compound  space group  system  method  remark  result
aqueous conversion of [RuO2(H2PO4)(OH)(H2O)] (trigonal bipyramidal, singlet, ligand bound by 1 phosphoryl O, protonated at phosphoryl O ×2) to [RuO2(H2PO4)(OH)(H2O)] (trigonal bipyramidal, triplet, ligand bound by 1 phosphoryl O, protonated at phosphoryl O ×2)  -  ligand, in any protonation state: phosphate  ωB97M-V/SMD//B3LYP-D4 with 12 explicit outer waters and a learned potential's vibrations  not checked against measurements; unsure by about 10 kJ/mol; a closed shell was kept, though an open one is lower  standard Gibbs energy change at 25 °C 1.0 kJ/mol
substitutional Al on an Ga site near the amorphous HfO2/amorphous InGaZnO4 interface  -  distance from interface 1 into the amorphous InGaZnO4: 2.9 Å  r2SCAN  one site in one model; a metastable level in HSE06; the glass itself may hold the carrier; the same calculation in HSE06 missed its lab check  transition level above valence band of amorphous InGaZnO4 (+1/0) 0.37 eV
monoclinic ZrO2  No. 14  Se substitutional on O, charge -1, spin 1/2, on the O site with 3 Zr at a mean 2.09 Å, about C1 symmetry, nucleus: Zr with 7 O at 2.06 to 2.31 Å, 5.59 Å from the atom with the most spin  HSE06  hardly checked against measurements for such a metal; much of the isotropic part may be the PAW potential's error; the isotropic part is numerically unsure by about 3 MHz; the orbital term is left out, and may be large; the isotropic part lacks core polarization  principal ⁹¹Zr hyperfine value (smallest in size) -4.11 MHz; principal ⁹¹Zr hyperfine value (middle in size) -4.79 MHz; principal ⁹¹Zr hyperfine value (largest in size) -5.11 MHz
metal-ferroelectric-metal stack of (111)-oriented Pca2_1 Hf0.5Zr0.5O2 and Pt(111) electrodes at zero bias  -  6 cation planes thick, ordered alloy, fcc Pt strained to fit the film, abrupt single-domain model, polarization counted from cubic fluorite, with 1 O removed for each outermost cation at its top interface, polarized toward the top interface, at the interface that the polarization points away from  r2SCAN+rVV10  not checked against measurements; an electrode reconstructed; the film became polar in the plane at an interface  areal density of contacts from the film's Hf to the electrode's Pt 13.3 per nm²; shortest length of contacts from the film's Hf to the electrode's Pt 3.03 Å; mean length of contacts from the film's Hf to the electrode's Pt 3.44 Å
gas-phase dissociative ionization e⁻ + S(OEt)2 → S(OEt) + OEt⁺ (rearranged) + 2 e⁻  -  -  r2SCAN-D4//ωB97X-D3(BJ)  not checked against measurements  thermochemical threshold energy at 0 K 8.91 eV
Ga2O3 with an amorphous structure  -  H atom (neighbours Ga at 1.52 Å (which has 4 O); nearest O at 2.39 and 2.53 Å) at an O vacancy with one H 2.5 Å away (charge -1; as H on metal; the missing O was bonded to 3 Ga; the metals nearest to the vacant site are Ga at 1.1 Å, Ga at 1.6 Å, Ga at 2.5 Å, Ga at 3.1 Å and Ga at 3.4 Å)  LAK on r2SCAN geometries  such values missed their lab check, which had only other elements; a learned potential made the glass; metals trap two of the electrons  quadrupole coupling C_Q of ²H 0.086 MHz; field-gradient asymmetry η 0.04
adsorbed Al(C2H5)3 splitting into adsorbed Al(C2H5)2 and C2H5 on the η2-CuAl(001) slab (Al/Cu-terminated, axes b < c < a)  -  -  rev-vdW-DF2  the saddle has no imaginary mode on a rigid slab  Al-C distance in the transition state (breaking bond) 2.71 Å; net Bader charge on the adsorbate in the transition state -0.36 e; zero-point correction to the forward barrier 0.00 eV
an O vacancy near the interface of ZrO2/SiO2 on Si(001)  -  1.7 Å into the amorphous SiO2 from interface 3, the second interface of SiO2 with ZrO2, at a site bonded to 2 Si, Fermi level at the VBM of Si, against O2 molecules  r2SCAN  one site in one model; not checked against measurements  formation energy (charge +1) 7.10 eV; formation energy (charge 0) 5.93 eV
single Sb adatom at a triangular-microfacet step edge (B step) on the (111) face of Au  -  -  PBEsol  -  energy at the step's foot relative to the terrace -0.546 eV
InAlP2  P-4m2  interstitial Au  HSE06  a lower state may be missing; spin-orbit coupling matters here, and is left out; less sure for a partly filled d or f shell; a charge may not be stable; this method missed its lab check  transition level above valence band (+1/0) 1.65 eV; transition level below conduction band (+1/0) 0.62 eV; transition level above valence band (0/-1) 1.72 eV; transition level below conduction band (0/-1) 0.55 eV
amorphous In-Ga-Zn oxide (In:Ga:Zn = 3:2:1)  -  Ga atom (bonded to 4 O; 3.66 Å from the defect) at interstitial H (charge +1; as a hydroxyl; nearest metals Zn at 2.4 Å, Ga at 2.5 Å, Zn at 2.5 Å, In at 2.9 Å and In at 3.1 Å)  r2SCAN  such values missed their lab check; a learned potential made the glass; the sign means little, as η is near 1  quadrupole coupling C_Q of ⁷¹Ga 10.5 MHz; field-gradient asymmetry η 0.99
amorphous InGaZnO_x (In/Ga/Zn molar ratio 10/1/1)  -  O atom (neighbours Ga at 1.86 Å (which has 4 O), In at 2.18 Å (5 O), In at 2.41 Å (5 O), In at 2.42 Å (6 O); 2.45 Å from the defect) at interstitial H (charge -1; as H on metal; nearest metals In at 1.9 Å, In at 2.1 Å, Ga at 2.3 Å, Ga at 2.6 Å and In at 2.8 Å)  r2SCAN  not checked against measurements; a learned potential made the glass; usually not the lowest form at this charge; without the cell's charged background, about 0.2 eV higher per unit of positive charge; with the core hole its sign may differ  initial-state O 1s binding-energy shift (relative to its element's mean in the defect-free film) 0.43 eV; initial-state O 1s binding-energy shift (relative to the same atom without the defect) 0.62 eV
θ-Al2O3  No. 12  defect pair of a Mg substitutional on Al and an O vacancy, lowest-energy configuration for each charge state  r2SCAN  not checked against measurements  lowest principal value of the elastic dipole (positive if it expands the crystal) (charge -1, Fermi level at the valence band top) 1.1 eV; middle principal value of the elastic dipole (positive if it expands the crystal) (charge -1, Fermi level at the valence band top) 4.1 eV; highest principal value of the elastic dipole (positive if it expands the crystal) (charge -1, Fermi level at the valence band top) 4.4 eV
interstitial Cr in a-SiN:H with 20 at.% H  -  Fermi energy at midgap  r2SCAN+rVV10 on r2SCAN geometries  not checked against measurements; the glass is a bond-switching model; no lower charge was tried; the guest binds to a flaw of the glass in some cells  most stable charge state 0.00 e
the reaction Al(N(CH3)2)2(acac)* → Al(N(CH3)2)2* + acac* on Al-terminated Ni2Al3(10-11)  -  acac: acetylacetonate  harmonic transition-state theory on r2SCAN+rVV10//rev-vdW-DF2  the same calculation in rev-vdW-DF2 missed its lab check on barriers; the saddle has no imaginary mode on a rigid slab  log10 of the forward rate constant in s⁻¹ (200 °C) 1.4; log10 of the forward rate constant in s⁻¹ (300 °C) 3.5; log10 of the forward rate constant in s⁻¹ (400 °C) 5.0; log10 of the backward rate constant in s⁻¹ (300 °C, per site at unit coverages) 4.6; log10 of the reaction probability per collision from the gas (300 °C) 0.0
the reaction Al(CH3)2Cl* → Al(CH3)Cl* + CH3* on Al-terminated RuAl(100) precovered with 13.0 F per nm²  -  1.07 nm² cell  harmonic transition-state theory on r2SCAN+rVV10//rev-vdW-DF2  the same calculation in rev-vdW-DF2 missed its lab check on clean surfaces' barriers; the barrier may be too high, as the path starts above the reactants' lowest state; the surface itself rearranges; the layer rearranges into a higher form than its reference, and a lower one may exist; any barrier to entering the layer is left out; may be too fast, as any rise to the separated fragments isn't counted  log10 of the reaction probability per collision from the gas (300 °C, if the layer doesn't block it) 0.0